According to DFT (PBEsol), a Sb substitutional on Se (site 2 of 3) in triclinic Cd7Se3Te4 (P1) (site fraction 1/6) has a calculated largest gap near EF of 0.369 eV and a calculated HOMO-LUMO gap of 0.000 eV.